Computed values

α-quartz SiO₂, nearest-neighbor Al_Si–Ga_Si pair, charge -1, spin 1/2, about C1 symmetry, nucleus: O with 1 Si at 1.58 Å and 1 Al at 1.71 Å, 2.71 Å from the atom with the most spin by DFT-HSE06 -> isotropic ¹⁷O hyperfine coupling a -8.58 MHz, axial ¹⁷O hyperfine coupling b (A∥ = a + 2b) -6.43 MHz, quadrupole coupling eQVzz/h of ¹⁷O -3.50 MHz, field-gradient asymmetry η 0.11, net spin on the atom (in its Voronoi cell) 0.034 electrons, net s spin on the atom (in its PAW sphere) 0.001 electrons
NiAl in Pm-3m, no. 221, Nb_Al, chemical potentials bounded by the elemental phases or spontaneous vacancy formation, competing compounds not considered by optB86b-vdW on r²SCAN geometries (remark: not checked against measurements) -> solution energy (Ni-rich, Nb from bulk Nb) 0.17 eV, solution energy (Al-rich, Nb from bulk Nb) 1.24 eV
non-crystalline In-Ga oxide of metal composition In:Ga = 1:5, Ga atom (bonded to 4 O; 3.74 Å from the defect) at an O vacancy holding two H (charge +2; as one H on metal and a hydroxyl; the missing O was bonded to 3 Ga; nearest metals Ga at 1.9 Å, Ga at 1.9 Å, Ga at 3.1 Å, Ga at 3.8 Å and Ga at 3.9 Å) by HSE06 on r²SCAN geometries (remark: such values missed their lab check; a learned potential made the glass) -> quadrupole coupling C_Q of ⁷¹Ga 33.1 MHz
AbA–BcB stacking of bilayer WSSe with its Se-W-S sheets in Se-to-Se contact, in-plane lattice strained +2% along both axes, site letters run upward, cations lowercase and anions uppercase by rev-vdW-DF2 with spin-orbit coupling (remark: not checked against measurements) -> splitting of the top two valence bands at K 60 meV, mean electrostatic potential at the upper layer's atoms minus the lower's -45.3 mV
AbBcA BaCcB-stacked bilayer In₂S₃ (α-In₂Se₃ structure) with the tetrahedral sides facing outward, in-plane lattice strained +2% along both axes, site letters run upward, cations lowercase and anions uppercase by rev-vdW-DF2 with spin-orbit coupling (remark: not checked against measurements) -> calculated band gap 0.65 eV
O₂* → 2O* step on Rh(211) precovered with methylcyclopentadienyl (MeCp) at 1.7 per nm², slab area 1.78 × 10⁻¹⁴ cm² per cell by rev-vdW-DF2 (remark: this method missed its lab check on clean surfaces' barriers; the layer has a lower arrangement that the search missed; counts from the reactant's rearranged layer; the top may be too high, as its layer is in a higher form than the reactant's; any barrier to entering the layer is left out) -> energy of the transition state relative to the gas-phase reactant -2.19 eV
single Sn atom on unsupported 1H-phase MoSe₂ monolayer with one substitutional O at an upper-face Se site, at the saddle point for penetration through the sheet by r²SCAN+rVV10 -> height above the sheet's mid-plane -0.97 Å, Bader charge of Sn 0.75 e, Hirshfeld moment of Sn 0.00 μB, net spin moment 0.0 μB, shortest Sn-Se distance 2.41 Å, shortest Sn-Mo distance 2.53 Å
amorphous In-Ga-Zn-O (In:Ga:Zn = 2:3:1), O atom (neighbours Ga at 1.86 Å (which has 4 O), Ga at 1.91 Å (4 O), In at 2.10 Å (5 O); 1.48 Å from the defect) at an O vacancy (charge +2; the missing O was bonded to 1 In and 2 Ga; nearest metals Ga at 1.9 Å, In at 2.0 Å, Ga at 2.2 Å, In at 2.9 Å and Ga at 3.6 Å), 1 eV broadening, energies calibrated against the measured ZnO peak by r²SCAN with half a core hole (remark: such values missed their lab check; a learned potential made the glass; includes a lasting rearrangement of the glass) -> onset of the O K-edge absorption (where the cross-section reaches 0.25 Mb) 532.30 eV, centroid of the O K-edge absorption (over 528 to 548 eV) 538.96 eV, peak energy of the O K-edge absorption (1st of 4 peaks) 533.8 eV, peak energy of the O K-edge absorption (2nd of 4 peaks) 535.8 eV, peak energy of the O K-edge absorption (3rd of 4 peaks) 538.6 eV, peak energy of the O K-edge absorption (4th of 4 peaks) 545.6 eV
4H-SiC in P6₃mc, no. 186, Be_C, 4H polytype, charge +1, spin 3/2, on the quasi-cubic site of C, about C3v symmetry, nucleus: Si with 4 C at 1.87 to 1.90 Å, 4.76 Å from the atom with the most spin, mean of 3 alike by PBEsol on HSE06 geometries (remark: this charge is never the stable one; the isotropic part lacks core polarization) -> isotropic ²⁹Si hyperfine coupling a -4.82 MHz, axial ²⁹Si hyperfine coupling b (A∥ = a + 2b) -1.13 MHz
ligand-exchange pathway from PtH₂F₄ + BH₃ to PtH₃F₃ + BH₂F in the gas phase by PBE0-D3(BJ)//ωB97X-D3(BJ) (remark: not checked against measurements; a species has a lower, rearranged form; strong spin-orbit coupling is left out) -> reaction enthalpy at 298 K 73.1 kJ/mol
gaseous Hf(Si(CH3)(OSiH3)2)(CH3O)(MeCp)2 by ωB97X-D3(BJ) -> dipole moment 3.95 D
2H-MoS₂ in P6₃/mmc, no. 194, Cl_S, N↑ − N↓ equivalent to 0 μB at q = +1 and 1 μB at q = 0 by HISS -> mass-weighted displacement ΔQ between the charge states (+1/0) 1.89 amu^½ Å, largest displacement of an atom between the charge states (+1/0) 0.17 Å
(La, Sb) co-doped anatase TiO₂ (1 La_Ti + 1 Sb_Ti in 16 f.u.), stress-free P1 structure, lowest-energy arrangement identified, parent anatase axes, a ≤ b by PBEsol on r²SCAN+rVV10 geometries (remark: this method missed its lab check; functionals give different space groups) -> optical permittivity along a 6.20, optical permittivity along b 6.25, optical permittivity along c 5.71
interstitial H near the interface of SiO2 on relaxed Si0.25Ge0.75(001), 0.6 Å inside the Si₀.₂₅Ge₀.₇₅ from interface no. 2, bonded to 2 Si for the +1 charge state, to 1 Si for the -1 charge state by DFT-HSE06 (remark: one site in one model; a metastable level; its rebonding leaves an atom further out short of a bond; this method missed its lab check; includes rebonding) -> mass-weighted displacement ΔQ between the charge states (+1/0) 8.7 amu^½ Å
monoclinic HfO2 in P21/c, Y on Hf's site next to a vacancy of O, charge -1, on the O site with 3 Hf at 2.04 to 2.14 Å, atom: O with 2 Hf at 1.99 to 2.09 Å and 1 Y at 2.16 Å, 2.2 Å from the defect by PBEsol ΔSCF on r²SCAN geometries (remark: such values missed their lab check) -> core-level O 1s binding-energy shift (relative to the same site in the perfect crystal) -0.57 eV, core-level O 1s binding-energy shift (relative to the mean over O's sites in the perfect crystal) -0.81 eV
Na₂Si₂O₅ glass, reaction Na-O + HF → Na-F + H-O of one molecule with one Na-O bond, at one 2.24 Å bond picked as typical, with the attacked Na bonded to 5 O, and the leaving O to 1 Si and 4 Na at angles of 96°, 99°, 101° and 170° to the bond by PBE0-D3(BJ) on r²SCAN+rVV10 geometries (remark: a learned potential made the glass) -> calculated gap of the cell at Γ (before the molecule comes) 6.00 eV
wurtzite ZnO in P6₃mc, no. 186, Co_Zn, neutral charge state, spin magnetic moment 3 μ_B by DFT-PBEsol (remark: sensitive to a small gap between the defect's levels) -> stretching force constant between Co and O (the 4 nearest O) 5.9 eV/Å²
O vacancy in the interfacial region of orthorhombic Hf₀.₅Zr₀.₅O₂(100) on amorphous Al₂O₃, 3.3 Å into the orthorhombic Hf0.5Zr0.5O2 from interface 1, at a site bonded to 1 Hf + 2 Zr, Fermi level at the VBM of orthorhombic Hf0.5Zr0.5O2, against O2 molecules by DFT-HSE06 (remark: one site in one model; not checked against measurements) -> formation energy (charge +2) -1.75 eV, formation energy (charge +1) 2.08 eV, formation energy (charge 0) 6.36 eV, formation energy (charge -1) 11.58 eV, formation energy (charge -2) 16.72 eV
Si₂H₆(ads) → SiH₃SiH₂(ads) + H(ads) on MoSi₂(112) (tetragonal, Si termination, Br precoverage 6.5 nm⁻²), slab area 1.24 × 10⁻¹⁴ cm² per cell by harmonic transition-state theory on r²SCAN+rVV10//rev-vdW-DF2 (remark: the same calculation in rev-vdW-DF2 missed its lab check on clean surfaces' barriers; the surface itself rearranges; the layer has a lower arrangement that the search missed) -> log10 of the forward rate constant in s⁻¹ (200 °C) 2.5, log10 of the forward rate constant in s⁻¹ (300 °C) 4.1, log10 of the forward rate constant in s⁻¹ (400 °C) 5.1
non-crystalline In-Zn oxide of metal composition In:Zn = 2:1, O atom (bonded to 3 In and 1 Zn; 3.51 Å from the defect) at an O vacancy (charge 0; the missing O was bonded to 3 In; nearest metals In at 1.7 Å, In at 2.1 Å, In at 3.4 Å, In at 3.6 Å and In at 3.8 Å) by DFT-r2SCAN (remark: not checked against measurements; a learned potential made the glass; it may ionize in a larger cell; with the core hole its sign may differ) -> initial-state O 1s binding-energy shift (relative to its element's mean in the defect-free film) -0.34 eV, initial-state O 1s binding-energy shift (relative to the same atom without the defect) -0.09 eV
Nb-doped 2H-WSe₂ (P63/mmc, 12.5% of W sites substituted, 2.0×10²¹ cm⁻³), bulk layered material, ordered neutral dopants, lattice constants fixed at pristine r2SCAN+rVV10 values, SOC neglected by HSE06 on r²SCAN+rVV10 geometries (remark: not checked against measurements; unreliable, as the coarse k-mesh may polarize the carriers falsely) -> spin splitting of the valence band edge (minority minus majority) 0.165 eV, spin splitting of the conduction band edge (minority minus majority) 0.019 eV
InGaZnO₄ in the amorphous phase, O atom (neighbours Ga at 1.85 Å (which has 4 O), Zn at 1.91 Å (4 O), In at 2.16 Å (5 O); 1.68 Å from the defect) at an O vacancy (charge +2; the missing O was bonded to 1 In, 1 Ga and 2 Zn; nearest metals Zn at 1.9 Å, Ga at 2.0 Å, Zn at 2.4 Å, In at 2.5 Å and Ga at 3.2 Å) by HSE06 ΔSCF on r²SCAN geometries (remark: not checked against measurements; a learned potential made the glass; without the cell's charged background, about 0.2 eV higher per unit of positive charge) -> core-level O 1s binding-energy shift (relative to its element's mean in the defect-free film) 0.21 eV
OH⁻-mediated Hf–O bond cleavage in Hf(OH)₃–OY(OH)₂(H₂O) in water, a cluster model of doped or mixed HfO₂, 3 additional explicit water molecules, 1 M etchant, hydrolysis by LC-ωPBE-D3(BJ)/SMD//B3LYP-D4 (remark: this method missed its lab check; the metal has fewer neighbors than in many solids, so may react far more easily than its film; the metal may hold too few waters; ωB97M-V's barriers on metals are below measured ones; forms with a further bridge, which can be much lower, were left out) -> Gibbs energy barrier at 25 °C (largest rise from the reactants or any minimum reached first) 63.8 kJ/mol, log10 of the Eyring rate per bond in s⁻¹ (25 °C, 1 mol/L of etchant) 1.6
SiH₄ on Ni/Si-terminated NiSi(111) with 8.6 preadsorbed CO per nm², slab area 1.16 × 10⁻¹⁴ cm² per cell by optB88-vdW//rev-vdW-DF2 (remark: the same calculation in rev-vdW-DF2 missed its lab check on clean surfaces; the surface itself rearranges) -> adsorption energy (negative if bound) -0.37 eV, change in adsorption energy from the clean surface (positive if weaker) -0.06 eV